First-principles data

crystal & space group & case & functional & remark & result \\
\hline
beta-InSe & - & -1.5% biaxial strain in the (0001) plane & LDA & - & volume 27.5 Å3/atom \\
BaSrTi2O6 & Amm2 & on the lattice of BaSrHf2O6 & GGA-PBEsol & - & nearest-neighbor distance averaged over all atoms 2.051 Å; ⟨d⟩ from the Ti site to its 6 NNs 2.071 Å \\
Mo$_{2}$SSe$_{3}$ & - & 2D slab, +0.75% biaxial strain in its plane & HSE06@PBE & doubtful & EA 3.34 eV \\
tetragonal GeP$_{2}$Te$_{4}$ & I$\bar{4}$m2 & - & GGA-PBEsol & - & density of states within about 0.2 eV of the Fermi energy 0.440 states/eV per atom \\
Ge$_{2}$P$_{2}$Te & - & 2D slab & r2SCAN+D3(BJ) & doubtful & density of states within about 0.2 eV of the Fermi energy 0.353 states/eV per atom \\
trigonal S$_{2}$Ti & P$\bar{3}$m1 & +2.4% uniaxial strain along [1-100], other dimensions held & PBE+D3(BJ) & doubtful & density of states within about 0.2 eV of the Fermi energy 0.158 states/eV per atom \\
Mn4FeNiB4 & C2/m & on the lattice of W4FeNiB4 & revPBE & - & total magnetic moment per atom 1.28 μB/atom \\
rhombohedral CdSSe$_{4}$Zn$_{4}$ & R3m & - & PET-OMAD-S (machine-learned potential) & - & E$_{form}$ -0.66 eV per atom \\
B2 AlIr & Pm$\bar{3}$m & - & GGA-PBE & doubtful & avg. Fermi velocity v$_{F}$ 3.611 10⁵ m/s \\
hexagonal GaInS$_{2}$ & P$\bar{6}$m2 & - & r2SCAN+D3(BJ) & - & calculated direct gap E$_{g}$,dir 1.454 eV \\
rhombohedral CoPd & R$\bar{3}$m & -2.25% biaxial strain in the (0001) plane & GGA-PBEsol & not the ground state & perpendicular strain ε$_{⊥}$ along the (0001) normal 1.734 % \\
monoclinic BIn$_{5}$N$_{6}$ & Cm & - & GFN1-xTB (tight binding) & - & volume 15.0 Å3/atom \\